## copper scandium oxide (CuSc2O) (space group No. 160), biaxial ε_∥ = +3%, (0001) plane
DFT (PBEsol) results
softest optical mode frequency at q = 0 (negative if unstable): 142.4 1/cm

## In2AlBAs4 (space group Amm2), at 1 GPa
PET-OMAD-S (machine-learned potential) results
softest optical mode frequency at q = 0 (negative if unstable): 39.96 1/cm

## KPtO6I (space group No. 149), biaxial ε_∥ = +1.5%, (11-20) plane
DFT (PBEsol) results
softest optical mode frequency at q = 0 (negative if unstable): 92.26 1/cm
relative permittivity ε_r (electronic contribution, averaged over directions): 4.237
long-wavelength index of refraction (isotropic average): 2.058

## indium gallium aluminum phosphide (InGa2AlP4) (space group No. 12), at the lattice parameters of InGa2AlAs4
MACE-MPA-0 (machine-learned potential) results
softest optical mode frequency at q = 0 (negative if unstable): -109.7 1/cm

## InAlPBi (space group No. 17)
DFT-LDA results
softest optical mode frequency at q = 0 (negative if unstable): 32.15 1/cm

## scheelite-type BaWO4 (space group I41/a), +3.6% shear strain between [110] and [001]
PBE0+SOC results
softest optical mode frequency at q = 0 (negative if unstable): 63.78 1/cm

## scandium indium aluminum nitride (Sc2InAlN4) (space group No. 156), 12 GPa
DFT (r2SCAN) results
softest optical mode frequency at q = 0 (negative if unstable): 136.5 1/cm
κ_l,avg (300 K): 27.93 W m-1 K-1
in-plane (⊥ c) lattice thermal conductivity at 300 K: 24.99 W m-1 K-1
lattice contribution to the c-axis thermal conductivity at 300 K: 33.80 W m-1 K-1
mean κ_lat of the monoisotopic crystal at T = 300 K: 27.96 W m-1 K-1

## Mg4Se3Te (space group Cm)
DFT (r2SCAN) results
softest optical mode frequency at q = 0 (negative if unstable): 50.78 1/cm
relative permittivity ε_r (electronic contribution, averaged over directions): 4.460
long-wavelength index of refraction (isotropic average): 2.112

## scandium indium gallium nitride (ScIn2Ga2N5) (space group No. 160)
MACE-MPA-0 (machine-learned potential) results
softest optical mode frequency at q = 0 (negative if unstable): 41.94 1/cm

## SrGeSSe (space group No. 123)
PET-OMat-S (machine-learned potential) results
softest optical mode frequency at q = 0 (negative if unstable): -185.4 1/cm

## Mg4STe3 (space group Cm), -2% biaxial strain in the (001) plane
DFT (r2SCAN) results
softest optical mode frequency at q = 0 (negative if unstable): 41.42 1/cm
relative permittivity ε_r (electronic contribution, averaged over directions): 4.792
long-wavelength index of refraction (isotropic average): 2.189

## HfSnS3Se (space group No. 6), at the lattice parameters of TiSnS3Se
r2SCAN+D3(BJ) results
softest optical mode frequency at q = 0 (negative if unstable): 48.90 1/cm

## Sc4Zr (space group I4/m)
hybrid DFT (HSE06) results
softest optical mode frequency at q = 0 (negative if unstable): 95.18 1/cm

## Ti5Sn (space group Cmmm)
hybrid DFT (HSE06) results
softest optical mode frequency at q = 0 (negative if unstable): 138.7 1/cm

## HgSnSe (space group P3m1)
DFT-LDA results
softest optical mode frequency at q = 0 (negative if unstable): 78.70 1/cm

## ZnIn2SnO6 (space group R3)
PBEsol+D3 results
softest optical mode frequency at q = 0 (negative if unstable): 122.5 1/cm